Simulation summary

DFT (PBEsol) run on antipolar orthorhombic (Pbca) ZrO2 with Ga on 3.12% of the cation sites and V on 3.12% of the cation sites, stress-free, one quasi-random Zr30GaVO64 cell (remark: not checked against measurements) finished: smallest pseudocubic lattice constant = 5.007 angstrom, median of the three pseudocubic lattice parameters = 5.059 angstrom, largest pseudocubic lattice parameter = 5.226 angstrom
DFT (r2SCAN) run on antipolar orthorhombic (Pbca) ZrO2 with Al on 6.25% of the cation sites and H on 3.12% of the anion sites, stress-free, one quasi-random Zr30Al2O62H2 cell (remark: not checked against measurements) finished: smallest pseudocubic lattice constant = 5.026 angstrom, median of the three pseudocubic lattice parameters = 5.060 angstrom, largest pseudocubic lattice parameter = 5.235 angstrom
DFT-LDA run on P42/nmc tetragonal Hf₀.₅Zr₀.₅O₂:(Y,F), Y on 3.12% of cation sites, F on 1.56% of anion sites, stress-free, one quasi-random Zr16Hf15YO63F cell (remark: not checked against measurements) finished: smallest pseudocubic lattice constant = 5.027 angstrom, median of the three pseudocubic lattice parameters = 5.029 angstrom, largest pseudocubic lattice parameter = 5.113 angstrom
DFT-LDA run on antipolar orthorhombic (Pbca) Hf₀.₅Zr₀.₅O₂ doped with 18.8 cat.% Ho, charge-compensated by oxygen vacancies on 4.69% of the O sites, stress-free, one quasi-random Hf13Zr13Ho6O61 cell (remark: not checked against measurements; the antipolar phase is strongly distorted; a more distorted form of the stress-free antipolar phase is lower) finished: smallest pseudocubic lattice constant = 5.050 angstrom, median of the three pseudocubic lattice parameters = 5.092 angstrom, largest pseudocubic lattice parameter = 5.167 angstrom
DFT-LDA run on antipolar orthorhombic (Pbca) HfO₂ doped with 12.5 cat.% Y, charge-compensated by oxygen vacancies on 3.12% of the O sites, clamped to the polar phase's (111) plane at 0% biaxial strain, in its own lowest orientation, one quasi-random Hf28Y4O62 cell (remark: not checked against measurements) finished: smallest pseudocubic lattice constant = 5.001 angstrom, median of the three pseudocubic lattice parameters = 5.067 angstrom, largest pseudocubic lattice parameter = 5.173 angstrom
DFT-LDA run on antipolar orthorhombic Pbca Hf₀.₅Zr₀.₅O₂ with cation fractions of 9.38% gallium and 9.38% vanadium, stress-free, one quasi-random Hf13Zr13Ga3V3O64 cell (remark: not checked against measurements) finished: smallest pseudocubic lattice constant = 4.917 angstrom, median of the three pseudocubic lattice parameters = 4.974 angstrom, largest pseudocubic lattice parameter = 5.142 angstrom
hybrid DFT (HSE06) run on ZrO₂:Al (tetragonal P42/nmc, 12.5 cat.% Al, compensating V_O at 3.12% of O sites, dopants sequentially filling adjacent cation planes ⊥ polar-phase c axis), stress-free, Zr28Al4O62 cell (remark: not checked against measurements; the tetragonal cell is distorted, and is tetragonal only on average) finished: smallest pseudocubic lattice constant = 5.046 angstrom, median of the three pseudocubic lattice parameters = 5.078 angstrom, largest pseudocubic lattice parameter = 5.223 angstrom
DFT (PBEsol) run on barium-doped Hf₀.₅Zr₀.₅O₂ in the polar Pca2_1 phase, Ba on 6.25% of cation sites with compensating V_O on 3.12% of O sites, clamped to the polar phase's (111) plane at +2% biaxial strain, in its own lowest orientation, one quasi-random Hf15Zr15Ba2O62 cell (remark: not checked against measurements; the best-oriented polar phase is strongly distorted) finished: smallest pseudocubic lattice constant = 5.080 angstrom, median of the three pseudocubic lattice parameters = 5.153 angstrom, largest pseudocubic lattice parameter = 5.277 angstrom
DFT (r2SCAN) run on polar orthorhombic (Pca21) ZrO2 with La on 6.25% of the cation sites and compensating vacancies on 1.56% of the O sites, clamped to the polar phase's (111) plane at +2% biaxial strain, in its own lowest orientation, one quasi-random Zr30La2O63 cell (remark: not checked against measurements) finished: smallest pseudocubic lattice constant = 5.142 angstrom, median of the three pseudocubic lattice parameters = 5.173 angstrom, largest pseudocubic lattice parameter = 5.361 angstrom
DFT (r2SCAN) run on strontium-doped Hf₀.₅Zr₀.₅O₂ in the polar Pca2_1 phase, Sr on 3.12% of cation sites with compensating V_O on 1.56% of O sites, clamped to the polar phase's (111) plane at -1% biaxial strain, in its own lowest orientation, one quasi-random Zr16Hf15SrO63 cell (remark: not checked against measurements) finished: smallest pseudocubic lattice constant = 5.041 angstrom, median of the three pseudocubic lattice parameters = 5.086 angstrom, largest pseudocubic lattice parameter = 5.252 angstrom
DFT-LDA run on tetragonal (P42/nmc) phase of Hf₀.₇₅Zr₀.₂₅O₂ doped with Ca on 6.25% of cation sites, with 3.12% of the O sites vacant for charge compensation, stress-free, one quasi-random Hf23Zr7Ca2O62 cell (remark: not checked against measurements; the tetragonal cell is distorted, and is tetragonal only on average) finished: smallest pseudocubic lattice constant = 5.046 angstrom, median of the three pseudocubic lattice parameters = 5.049 angstrom, largest pseudocubic lattice parameter = 5.082 angstrom
DFT (r2SCAN) run on Sr/Ta co-doped orthorhombic Pbcn Hf₀.₅Zr₀.₅O₂ with 3.12% Sr and 6.25% Ta on the cation sites, stress-free, one quasi-random Zr15Hf14Ta2SrO64 cell (remark: not checked against measurements) finished: smallest pseudocubic lattice constant = 4.951 angstrom, median of the three pseudocubic lattice parameters = 5.238 angstrom, largest pseudocubic lattice parameter = 5.750 angstrom
DFT-LDA run on antipolar orthorhombic (Pbca) HfO2 with Sn on 6.25% of the cation sites, clamped to the polar phase's (001) plane at 0% biaxial strain, in its own lowest orientation, one quasi-random Hf30Sn2O64 cell (remark: not checked against measurements) finished: smallest pseudocubic lattice constant = 4.955 angstrom, median of the three pseudocubic lattice parameters = 4.977 angstrom, largest pseudocubic lattice parameter = 5.186 angstrom
r2SCAN+rVV10 run on monoclinic (P21/c) HfO₂ with La on 3.12% and Y on 3.12% of cation sites and compensating vacancies on 1.56% of O sites, stress-free, one quasi-random Hf30LaYO63 cell (remark: not checked against measurements) finished: smallest pseudocubic lattice constant = 5.111 angstrom, median of the three pseudocubic lattice parameters = 5.210 angstrom, largest pseudocubic lattice parameter = 5.278 angstrom
DFT (PBEsol) run on antipolar orthorhombic (Pbca) HfO₂ doped with 6.25 cat.% Sc, charge-compensated by oxygen vacancies on 1.56% of the O sites, clamped to the polar phase's (111) plane at +1% biaxial strain, in its own lowest orientation, one quasi-random Hf30Sc2O63 cell (remark: not checked against measurements) finished: smallest pseudocubic lattice constant = 5.025 angstrom, median of the three pseudocubic lattice parameters = 5.069 angstrom, largest pseudocubic lattice parameter = 5.246 angstrom
DFT-LDA run on beryllium-doped HfO₂ in the polar Pca2_1 phase, Be on 3.12% of cation sites with compensating V_O on 1.56% of O sites, clamped to the polar phase's (111) plane at +2% biaxial strain, in its own lowest orientation, one quasi-random Hf31BeO63 cell (remark: not checked against measurements) finished: smallest pseudocubic lattice constant = 5.014 angstrom, median of the three pseudocubic lattice parameters = 5.034 angstrom, largest pseudocubic lattice parameter = 5.226 angstrom
r2SCAN+rVV10 run on antipolar orthorhombic (Pbca) ZrO2 with Sr on 6.25% of the cation sites and compensating vacancies on 3.12% of the O sites, clamped to the polar phase's (001) plane at +2% biaxial strain, in its own lowest orientation, one quasi-random Zr30Sr2O62 cell (remark: not checked against measurements) finished: smallest pseudocubic lattice constant = 5.000 angstrom, median of the three pseudocubic lattice parameters = 5.168 angstrom, largest pseudocubic lattice parameter = 5.399 angstrom
r2SCAN+rVV10 run on antipolar orthorhombic Pbca ZrO₂ with cation fractions of 3.12% barium and 6.25% tantalum, stress-free, one quasi-random Zr29Ta2BaO64 cell (remark: not checked against measurements) finished: smallest pseudocubic lattice constant = 5.046 angstrom, median of the three pseudocubic lattice parameters = 5.100 angstrom, largest pseudocubic lattice parameter = 5.272 angstrom
r2SCAN+rVV10 run on tetragonal (P42/nmc) Hf₀.₅Zr₀.₅O₂ co-doped with 3.12 at.% Ba and 6.25 at.% Ta (cation basis), stress-free, one quasi-random Zr15Hf14Ta2BaO64 cell (remark: not checked against measurements; the tetragonal cell is distorted, and is tetragonal only on average) finished: smallest pseudocubic lattice constant = 5.095 angstrom, median of the three pseudocubic lattice parameters = 5.097 angstrom, largest pseudocubic lattice parameter = 5.264 angstrom
hybrid DFT (HSE06) run on tetragonal (P42/nmc) HfO₂ co-doped with 9.38 at.% Y and 9.38 at.% V (cation basis), stress-free, one quasi-random Hf26Y3V3O64 cell (remark: not checked against measurements; the tetragonal cell is distorted, and is tetragonal only on average) finished: smallest pseudocubic lattice constant = 5.080 angstrom, median of the three pseudocubic lattice parameters = 5.110 angstrom, largest pseudocubic lattice parameter = 5.198 angstrom
DFT (PBEsol) run on antipolar orthorhombic (Pbca) ZrO₂ doped with 12.5 cat.% Sc, charge-compensated by oxygen vacancies on 3.12% of the O sites, clamped to the polar phase's (001) plane at +2% biaxial strain, in its own lowest orientation, one quasi-random Zr28Sc4O62 cell (remark: not checked against measurements) finished: smallest pseudocubic lattice constant = 4.964 angstrom, median of the three pseudocubic lattice parameters = 5.154 angstrom, largest pseudocubic lattice parameter = 5.323 angstrom
DFT (r2SCAN) run on antipolar orthorhombic (Pbca) Hf0.5Zr0.5O2 with Mg on 3.12% of the cation sites and W on 3.12% of the cation sites, stress-free, one quasi-random Hf15Zr15MgWO64 cell (remark: not checked against measurements) finished: smallest pseudocubic lattice constant = 5.018 angstrom, median of the three pseudocubic lattice parameters = 5.075 angstrom, largest pseudocubic lattice parameter = 5.237 angstrom
DFT-LDA run on antipolar orthorhombic (Pbca) Hf0.5Zr0.5O2 with Ho on 12.5% of the cation sites and compensating vacancies on 3.12% of the O sites, stress-free, one quasi-random Hf14Zr14Ho4O62 cell (remark: not checked against measurements) finished: smallest pseudocubic lattice constant = 5.018 angstrom, median of the three pseudocubic lattice parameters = 5.075 angstrom, largest pseudocubic lattice parameter = 5.202 angstrom
hybrid DFT (HSE06) run on monoclinic P21/c HfO₂ co-doped with Ca (3.12%) and Mo (3.12%) on the cation sublattice, stress-free, one quasi-random Hf30CaMoO64 cell (remark: not checked against measurements) finished: smallest pseudocubic lattice constant = 5.132 angstrom, median of the three pseudocubic lattice parameters = 5.176 angstrom, largest pseudocubic lattice parameter = 5.309 angstrom
DFT (r2SCAN) run on polar orthorhombic (Pca21) HfO2 with N on 3.12% of the anion sites and compensating vacancies on 1.56% of the O sites, clamped to the polar phase's (001) plane at -2% biaxial strain, in its own lowest orientation, Hf32O61N2 cell (remark: not checked against measurements) finished: smallest pseudocubic lattice constant = 4.931 angstrom, median of the three pseudocubic lattice parameters = 5.138 angstrom, largest pseudocubic lattice parameter = 5.266 angstrom
DFT-LDA run on antipolar orthorhombic (Pbca) HfO2 with La on 12.5% of the cation sites and compensating vacancies on 3.12% of the O sites, clamped to the polar phase's (111) plane at 0% biaxial strain, in its own lowest orientation, one quasi-random Hf28La4O62 cell (remark: not checked against measurements) finished: smallest pseudocubic lattice constant = 5.018 angstrom, median of the three pseudocubic lattice parameters = 5.104 angstrom, largest pseudocubic lattice parameter = 5.218 angstrom
r2SCAN+rVV10 run on monoclinic (P21/c) HfO2 with Ba on 6.25% of the cation sites and compensating vacancies on 3.12% of the O sites, clamped to the polar phase's (001) plane at -2% biaxial strain, in its own lowest orientation, one quasi-random Hf30Ba2O62 cell (remark: not checked against measurements; the monoclinic phase is strongly distorted) finished: smallest pseudocubic lattice constant = 4.913 angstrom, median of the three pseudocubic lattice parameters = 5.173 angstrom, largest pseudocubic lattice parameter = 5.450 angstrom
DFT-LDA run on antipolar orthorhombic Pbca ZrO₂ with cation fractions of 6.25% magnesium and 6.25% tungsten, stress-free, one quasi-random Zr28Mg2W2O64 cell (remark: not checked against measurements) finished: smallest pseudocubic lattice constant = 4.965 angstrom, median of the three pseudocubic lattice parameters = 5.016 angstrom, largest pseudocubic lattice parameter = 5.188 angstrom
DFT (r2SCAN) run on non-polar orthorhombic (Pbcn) ZrO2 with S on 6.25% of the anion sites, stress-free, Zr32O60S4 cell (remark: not checked against measurements) finished: smallest pseudocubic lattice constant = 5.080 angstrom, median of the three pseudocubic lattice parameters = 5.280 angstrom, largest pseudocubic lattice parameter = 5.720 angstrom
DFT (PBEsol) run on antipolar orthorhombic Pbca ZrO₂ with cation fractions of 6.25% lanthanum and 6.25% niobium, clamped to the polar phase's (001) plane at 0% biaxial strain, in its own lowest orientation, one quasi-random Zr28La2Nb2O64 cell (remark: not checked against measurements) finished: smallest pseudocubic lattice constant = 5.057 angstrom, median of the three pseudocubic lattice parameters = 5.086 angstrom, largest pseudocubic lattice parameter = 5.278 angstrom
DFT (PBEsol) run on Ca/Ta co-doped orthorhombic Pbcn HfO₂ with 3.12% Ca and 6.25% Ta on the cation sites, stress-free, one quasi-random Hf29Ta2CaO64 cell (remark: not checked against measurements) finished: smallest pseudocubic lattice constant = 4.902 angstrom, median of the three pseudocubic lattice parameters = 5.203 angstrom, largest pseudocubic lattice parameter = 5.725 angstrom
r2SCAN+rVV10 run on yttrium-doped HfO₂ in the polar Pca2_1 phase, Y on 6.25% of cation sites with compensating V_O on 1.56% of O sites, clamped to the polar phase's (111) plane at +2% biaxial strain, in its own lowest orientation, one quasi-random Hf30Y2O63 cell (remark: not checked against measurements) finished: smallest pseudocubic lattice constant = 5.077 angstrom, median of the three pseudocubic lattice parameters = 5.107 angstrom, largest pseudocubic lattice parameter = 5.287 angstrom